First-principles data

Task: estimate the GGA-PBEsol result for a neutral Pt-on-Ni antisite defect (site 2 of 3) in rhombohedral PtNi3O6 (No. 146) (40-atom supercell) (remark: doubtful: the moment doesn't fit the electron count, so bands are partly filled on this k-mesh).
Answer: total magnetization of the cell 2.344 Bohr magnetons and largest atomic spin magnetic moment 1.256 Bohr magnetons

Task: estimate the r²SCAN result for V substituting for Zn (site 2 of 4) in 8H-ZnS (P63mc) (1 in 24).
Answer: unit-cell parameter a 3.817 Å, c-axis lattice parameter 24.91 Å and ΔV_atom/V_atom 0.402 %

Experimentally, Ni2GeO4 (Fd-3m) has an ordered moment of 2.2 μB (spinel, for Ni, neutron diffraction).
Task: estimate the PBE0 result for cubic Ni2GeO4 (No. 227).
Answer: calculated largest gap near EF 4.471 eV, calculated energy gap between occupied and unoccupied states 4.471 eV and largest atomic spin magnetic moment 1.738 Bohr magnetons

Task: estimate the GGA-PBEsol result for rhombohedral BaMgSeSO8 (No. 146).
Answer: longitudinal wave velocity of the polycrystalline aggregate 4.763 km/s, vt (polycrystal) 2.773 km/s and θD^el 388.5 K

Task: estimate the HISS result for a substitutional I impurity at the Cl site in tetragonal CsCdCl2Br (No. 123) (substitution level 1/12).
Answer: calculated largest gap near EF 2.804 eV and calculated energy gap between occupied and unoccupied states 2.804 eV

Q: What does GGA-PBEsol give for a substitutional P impurity at the Si site in trigonal Ge5Si (No. 157) (substitution level 1/6) (remark: doubtful)?
A: The substitutional energy is 0.22 eV.

Q: What does r²SCAN give for tetragonal ZrRh5Al4 (No. 123)?
A: The density of electronic states g(E) within roughly 0.2 eV on either side of the Fermi level is 0.293 states/eV per atom.

Task: estimate the DD-r2SCANH result for a neutral V vacancy in BaV2O6 (C2/m) (27-atom cell) (remark: doubtful).
Answer: calculated largest gap near EF 2.262 eV

Q: What does GGA-PBEsol give for the rhombohedral In5Sn(10-10) surface (No. 155) (4.9 Å thick film)?
A: The work function Φ is 4.16 eV.

Q: What does HISS give for the (110) surface of half-Heusler VRuSb (F-43m) (8.4 Å film)?
A: The IP is 4.83 eV.

Task: estimate the HSE12 result for the (100) surface of Mg3MnO4 (I4/mmm) (10.6 Å film) (remark: not the ground state).
Answer: net magnetization 0.62 Bohr magnetons per atom

Task: estimate the rev-vdW-DF2 result for a substitutional B impurity at the N site (site 7 of 7) in rhombohedral HfZr2Ti4N7 (No. 160) (14.3% B-doped).
Answer: density of electronic states g(E) within roughly 0.4 eV on either side of the Fermi level 0.384 states/eV per atom

Q: What does PBEsol+D3(BJ) give for the orthorhombic SrO2(010) surface (No. 71) (10.9 Å thick film)?
A: The calculated lowest direct band-gap energy E_dir is 1.392 eV.

Q: What does HSE12s give for orthorhombic La2Ni3Pd4 (No. 69)?
A: The density of electronic states g(E) within roughly 0.4 eV on either side of the Fermi level is 0.440 states/eV per atom.

Task: estimate the PET-OMat-S (machine-learned potential) result for a substitutional C impurity at the B site in tetragonal Mg2Ir5B2Ge (No. 127) (substitution level 1/8).
Answer: substitutional energy 2.40 eV

Q: What does GGA-PBEsol give for the trigonal SrHfB2C2(11-20) surface (No. 164) (7.4 Å thick film)?
A: The density of electronic states g(E) within roughly 0.2 eV on either side of the Fermi level is 0.405 states/eV per atom.

Q: What does HSE give for orthorhombic Sr3Ca5 (No. 65)?
A: The enthalpy of formation is 0.01 eV per atom.

Q: What does DD-r2SCANH give for a substitutional Si impurity at the Sn site in monoclinic SnGeS2Se2 (No. 11) (substitution level 1/4)?
A: The calculated largest gap near EF is 0.882 eV and the calculated energy gap between occupied and unoccupied states is 0.882 eV.

Task: estimate the r²SCAN result for a neutral vanadium vacancy (next to 8 Ru and 6 V) in orthorhombic V5Ru6Si (No. 65) (36-atom supercell).
Answer: average outward breathing displacement of the defect's nearest neighbours -0.049 Å and largest atomic shift in the host crystal 0.111 Å

Q: What does r2SCAN+SOC give for tetragonal Ba2S (No. 129)?
A: The density of electronic states g(E) within roughly 0.4 eV on either side of the Fermi level is 0.758 states/eV per atom.

Task: estimate the r2SCAN+rVV10 result for a neutral Te vacancy (site 7 of 9) in a sheet of Bi3InSb2Te9 (30-atom cell).
Answer: IP 4.97 eV

Task: estimate the r²SCAN result for the tetragonal Rh5Cu(110) surface (No. 123) (5.7 Å thick film).
Answer: calculated Eg 0.00 eV

Q: What does r²SCAN give for a substitutional Au impurity at the Pd site (12-fold site) in orthorhombic Pd7SnP2 (No. 69) (substitution level 1/21)?
A: The density of electronic states g(E) within roughly 0.4 eV on either side of the Fermi level is 0.431 states/eV per atom.

Q: What does r²SCAN give for monoclinic SnPb5SeS5 (No. 6)?
A: The calculated Eg is 0.41 eV.